DFT results

- orthorhombic Pca2_1 HfO2 doped with Si on 6.25% of the cation sites, with uncompensated vacancies on 3.12% of the O sites, mechanically free, single Hf30Si2O62 SQS, monodomain, long axis as 1, polarization as 3, sign of P taken from the fluorite reference: DFT-PBEsol (remark: not checked against measurements) piezoelectric constant d33 -3.5 pm/V, piezoelectric constant d31 -2.1 pm/V, piezoelectric constant d32 -0.4 pm/V, piezoelectric constant d15 -2.4 pm/V, piezoelectric constant d24 10.0 pm/V, piezoelectric constant d33,f of a clamped film (along c) -4.33 pm/V
- HfF4(100), reaction Hf* + 4 F* + 2 Sn(acac)2(g) → Hf vacancy + HfF2(acac)2(g) + 2 SnF(acac)(g) at a top Hf atom (originally bonded to 6 F), 1.52 nm² cell: RPBE//r2SCAN+rVV10 (remark: r2SCAN+rVV10 missed its lab check on which materials etch) overall reaction energy per atom removed -0.15 eV